Calculated properties

- InMn<sub>2</sub>O<sub>6</sub>Ta [R3, no. 146], neutral Ta antisite on the In site, supercell of 40 atoms: r2SCAN meta-GGA calculated maximum gap around the Fermi energy 1.486 eV, calculated energy gap between occupied and unoccupied states 0.000 eV
- orthorhombic perovskite potassium niobate, substitutional Mo on the Nb site, 1 out of 6: mBEEF (remark: doubtful: it includes the strain energy of another functional's geometry) energy of substitution 3.6 eV
- Ag2Cu3Al2 [R3m], neutral Al vacancy (next to 6 Al and 6 Cu), 28-atom cell, from the pure elements: DFT (PBEsol) E<sub>f</sub> 1.4 eV
- (010) ordered Si<sub>0.5</sub>Ge<sub>0.5</sub>O<sub>2</sub> surface [Cmmm, no. 65], 12.3-Å-thick slab: r2SCAN+rVV10 E<sub>vac</sub> − E<sub>VBM</sub> 8.2 eV
- F<sub>8</sub>MgO<sub>2</sub>V<sub>2</sub>, two-dimensional crystal: HSE06 hybrid DFT E<sub>vac</sub> − E<sub>VBM</sub> 11.2 eV
- K2InBiBr6 [R3], Sb substituting for Bi, 1 in 4: r2SCAN meta-GGA a 8.055 Å, c-axis length 20.76 Å, doped-site bond distance d<sub>avg</sub>, averaged over the 6 nearest neighbours 2.830 Å, per-atom volume change ΔV/V<sub>0</sub> -0.551 %
- AlC<sub>2</sub>GeNb<sub>4</sub> [P-6m2, no. 187], substitutional Bi on the Ge site, 25% Bi-doped: r2SCAN meta-GGA a 3.188 Å, c-axis length 13.41 Å, doped-site bond distance d<sub>avg</sub>, averaged over the 6 nearest neighbours 2.840 Å, per-atom volume change ΔV/V<sub>0</sub> 2.080 %
- BaGa<sub>2</sub>Ni<sub>3</sub> [P-1, no. 2]: vdW-DF (remark: doubtful: it includes the strain energy of another functional's geometry) ΔE<sub>f</sub> -0.3 eV/atom
- Cs2VF2Br4 [I4/mmm]: DFT (PBEsol) net magnetization 0.1 μB per atom
- L12 GeNi<sub>3</sub> [Pm-3m, no. 221], substitutional Sb on the Ni site, 16.7% Sb-doped: r2SCAN meta-GGA doped-site bond distance d<sub>avg</sub>, averaged over the 12 nearest neighbours 2.732 Å, per-atom volume change ΔV/V<sub>0</sub> 18.50 %
- TlIn4I5 [Immm]: DFT (PBEsol) (remark: doubtful) average electron effective mass 0.24 m_0
- COTi<sub>2</sub> [I4<sub>1</sub>/amd, no. 141], substitutional P on the C site, 1 out of 8: HSE06 hybrid DFT energy of substitution 2.0 eV